Computed values

Formula; Symmetry; Case; Method; Result
BiPd6Tm; No. 123; (001) surface; the study of adsorption in the RPA (on RPBE's orbitals and structures); ΔE_RPA(top − best non-top site) for CO 0.42 eV
Ga9Ru5Sm2; No. 139; (001) surface; the study of adsorption in the RPA (on RPBE's orbitals and structures); ΔE_RPA(top − best non-top site) for CO 0.14 eV
Ga3Pt2; No. 164; (11-20) surface; the study of adsorption in the RPA (on RPBE's orbitals and structures); ΔE_RPA(top − best non-top site) for CO -0.50 eV
Ir3Li; No. 44; (010) surface; the study of adsorption in the RPA (on RPBE's orbitals and structures); ΔE_RPA(top − best non-top site) for CO -0.25 eV
Ta3C2; No. 166; (0001) surface, sites: 2; the study of adsorption in the RPA (on RPBE's orbitals and structures); ΔE_RPA(top − best non-top site) for CO 0.72 eV
rhombohedral Al4C3; No. 166; (0001) surface, sites: 2; the study of adsorption in the RPA (on RPBE's orbitals and structures); ΔE_RPA(top − best non-top site) for CO -0.26 eV
Al5Rh6Hf; No. 65; (010) surface; the study of adsorption in the RPA (on RPBE's orbitals and structures); ΔE_RPA(top − best non-top site) for CO -0.54 eV
L12 ScIr3; Pm-3m; (111) surface; the study of adsorption in the RPA (on RPBE's orbitals and structures); ΔE_RPA(top − best non-top site) for CO 0.13 eV
Mg2Rh3In; P-3m1; (11-20) surface, sites: 2; the study of adsorption in the RPA (on RPBE's orbitals and structures); ΔE_RPA(top − best non-top site) for CO -0.19 eV
Zn5Nb; No. 65; (010) surface; the study of adsorption in the RPA (on RPBE's orbitals and structures); ΔE_RPA(top − best non-top site) for CO -0.13 eV
Rh4Ru; No. 166; (0001) surface, sites: 2; the study of adsorption in the RPA (on RPBE's orbitals and structures); ΔE_RPA(top − best non-top site) for CO -0.20 eV
SnCuPt6; No. 225; (111) surface; the study of adsorption in the RPA (on RPBE's orbitals and structures); "ΔE_RPA(top − best non-top site) for CO 0.03 eV; energy of on-top H relative to its most favourable other adsorption site in the random phase approximation 0.11 eV"
Ga3ZnTi2; No. 65; (131) surface; the study of adsorption in the RPA (on RPBE's orbitals and structures); ΔE_RPA(top − best non-top site) for CO 0.35 eV
TiMo2B2; P4/mbm; (100) surface, sites: 2; the study of adsorption in the RPA (on RPBE's orbitals and structures); ΔE_RPA(top − best non-top site) for CO 0.23 eV
Nb6Zn7; R-3m; (0001) surface; the study of adsorption in the RPA (on RPBE's orbitals and structures); ΔE_RPA(top − best non-top site) for CO 0.55 eV